Simulation summary

Formula	System	Method	Closest nonbonded contact between adsorbate Ga and surface F [Å]
GaMe3 adsorbed on α-quartz SiO2(0001) with 9.7 F per nm²	coverage 0.70 per nm², intact	r²SCAN+rVV10	2.53